- p(2×1)-O/Mo(110) (0.5 ML, threefold hollow), N atom (bonded to 2 C and Si, and to Mo of the surface; one of 2 alike) of intact adsorbed SiMe2(NMe2)2, adsorbed at a surface density of 0.89 × 10¹⁴ per cm²: RPBE ΔSCF on r²SCAN+rVV10 geometries (remark: its lab check passed, but had no case like this) Fermi-referenced N 1s XPS binding energy calibrated to a single measured peak 398.66 eV
- 3-layer stack of WSi2N4 in AbBcBbA CaAbAaC AcCbCcA stacking, stacking written from the bottom layer up, anion sites capitalized: HSE06 on r²SCAN+rVV10 geometries (remark: not checked against measurements) atom-averaged electrostatic potential of layer 2 minus that of layer 1 (counting from the bottom) -120.0 mV, atom-averaged electrostatic potential of layer 3 minus that of layer 2 (counting from the bottom) -5.2 mV
- low-density a-InGaZnO₄ (ρ = 4.75 g/cm³), O atom (bonded to 3 In; 3.14 Å from the defect) at an O vacancy (charge +2; the missing O was bonded to 2 In, 1 Ga and 1 Zn; nearest metals Ga at 2.1 Å, In at 2.2 Å, In at 2.7 Å, Zn at 2.9 Å and Ga at 3.1 Å): DFT (r2SCAN) (remark: not checked against measurements; a learned potential made the glass; includes a lasting rearrangement of the glass; without the cell's charged background, about 0.2 eV higher per unit of positive charge; with the core hole its sign may differ) ΔEB(O 1s, initial state) with respect to the pristine-film O average -0.11 eV, defect-induced initial-state shift in the O 1s binding energy of the same atom 0.45 eV
- SiN* dissociation to N* and Si* on the Ru(0001) surface: harmonic transition-state theory on r²SCAN+rVV10//rev-vdW-DF2 (remark: the same calculation in rev-vdW-DF2 missed its lab check on barriers) decadic logarithm of the forward rate coefficient in s⁻¹ at 200 °C 8.7, decadic logarithm of the forward rate coefficient in s⁻¹ at 300 °C 9.4, decadic logarithm of the forward rate coefficient in s⁻¹ at 400 °C 9.8, log10 of the backward rate constant in site⁻¹ s⁻¹ at 300 °C and unit coverages 3.6
- gas-phase reaction ZrCp2Me2 → ZrCp2Me + Me: PBE0-D3(BJ) (remark: not checked against measurements) bond dissociation enthalpy at 298 K 251.1 kJ/mol, ΔS_rxn at 298 K and 1 bar 179 J/(mol K)
- AbA AbA-stacked WS₂ bilayer at 0° twist, under 0.5 GPa of vertical compressive stress, atomic planes lettered upward, capitals mark anions: DFT (LDA) (remark: not checked against measurements) generalized stacking fault energy (enthalpy) relative to AbA BcB 82.59 meV per unit cell, interlayer spacing d (between the facing atomic planes) 3.568 Å
- amorphous SiO2 with 4.1 OH per nm², reaction [C4H10O3P]* + Mo(cht)(CO)3 → [C4H10O3P]Mo(cht)(CO)2* + CO (Mo(cht)(CO)3 = tricarbonyl(cycloheptatriene)molybdenum) at a full inhibitor layer of butylphosphonic acid (bound by BuPO3H2 + OH* → PC4H10O3* + H2O; 3.4 per nm²), 1.45 nm² cell: rev-vdW-DF2//r²SCAN+rVV10 (remark: not checked against measurements; one patch of a glass that a learned potential made; the separated products may be too high; the slab has a lower form) reaction energy from the separated reactants to the separated products 1.47 eV
- amorphous Al2O3 with 7.2 OH per nm², benzoic acid adsorbed, 1.11 nm² cell: r²SCAN+rVV10 (remark: not checked against measurements; includes a surface proton's move; one patch of a glass that a learned potential made; the slab has a lower form) E_ads of the molecule (negative = bound) -1.67 eV
- P63mc ZnO containing 2.6×10²¹ cm⁻³ of La_Zn substitutional defects (6.25% of Zn sites), periodically doped with neutral impurities, r2SCAN cell parameters from before doping, excluding SOC: LAK on r²SCAN geometries (remark: the same calculation in HSE06 missed its lab check; the Fermi level is uncertain) Fermi level position with respect to the valence band edge (EF − Ev) 3.159 eV, increase in the optical gap ΔEg,opt 1.923 eV
- unsupported (111) nanosheet comprising 5 cationic layers of m-HfO₂ (P21/c), 4 H₂O adsorbed on each surface per 49 Å² cell: PBEsol on r²SCAN+rVV10 geometries (remark: not checked against measurements; sensitive to the arrangement of H) magnitude of the vacuum-level offset between the two faces 0.00 eV
- otherwise Cl-passivated Si(001)-2×1 surface, reaction AsCl3(g) → AsCl2* + Cl* (dissociative adsorption) at the two atoms of one dimer (bare Si and bare Si), 2.36 nm² supercell: r²SCAN+rVV10 change in the product's energy relative to the separated reactants on including ZPE 0.05 eV
- cubic AlMo₃ (Pm-3n, #223), H interstitial (Hᵢ), ground-state configuration, H adjacent to 3 Mo and 1 Al: DFT (r2SCAN) (remark: rough, from a coarse k-mesh) V_rel 2.7 Å3
- CuAu-ordered GaAlAs2 (P-4m2), interstitial W, an ordered alloy: r²SCAN with HSE06 band edges (remark: a lower state may be missing) lowest stable net charge 0.00 e
- amorphous multicomponent oxide with In, Ga and Zn cations in a mole ratio of 1:1:4, O atom (bonded to 1 In, 1 Ga and 1 Zn; 2.83 Å from the defect) at an O vacancy (charge +2; the missing O was bonded to 1 In and 3 Zn; nearest metals Zn at 2.4 Å, Zn at 2.4 Å, Zn at 2.4 Å, In at 2.6 Å and Zn at 3.1 Å): LAK on r²SCAN geometries (remark: such values missed their lab check; a learned potential made the glass; includes a lasting rearrangement of the glass) ¹⁷O NMR quadrupolar coupling parameter C_Q 3.76 MHz
- a-Si₃N₄ with an areal density of 4.3 per nm² for NH₂ and 4.3 per nm² for NH, reaction NH2* + MeSO3H → O3SMe* + NH3 (MeSO3H = methanesulfonic acid), surface cell area 1.16 nm²: optB88-vdW//r²SCAN+rVV10 (remark: r2SCAN+rVV10 missed its lab check on barriers; its edge-sharing tetrahedra may be unusually reactive; one patch of a glass that a learned potential made; the slab has a lower form) activation energy from the adsorbed state 0.44 eV, ΔE‡ relative to the separated reactants -0.65 eV, largest Ea from a path minimum 0.59 eV
- [IrCl(H₂O)₅]²⁺(aq) ⇌ [IrCl(OH)(H₂O)₄]⁺(aq) + H⁺(aq): PBE0-D3(BJ)/SMD//B3LYP-D4 with 12 explicit outer waters (remark: the same calculation in ωB97M-V/SMD missed its lab check; the method's mean absolute error on like measurements is 2.2 log units) ionisation constant pKa at 25 °C 2.4
- gaseous CrOF3, name: trifluorooxochromium: binary-encounter-Bethe (BEB) theory on Hartree-Fock orbitals with an ωB97M-V threshold (remark: not checked against measurements; its ionization threshold is unsure; Hartree-Fock's electronic state may differ from DFT's) total ionization cross section at an incident electron energy of 200 eV 6.09 Å², total ionization cross section at an incident electron energy of 500 eV 4.19 Å², total ionization cross section at an incident electron energy of 1000 eV 2.71 Å²
- 4H-carborundum (P6₃mc, #186), Zr at the Si position (ZrSi), 4H phase, k-type Si position, uncharged, defect conc. 1E20/cm3, directional avg.: r²SCAN + T-matrix and Boltzmann transport (remark: this method missed its lab check) phonon thermal conductivity degradation (T = 300 K) 61 %, defect contribution to the thermal resistivity at 300 K 3.7 m K/kW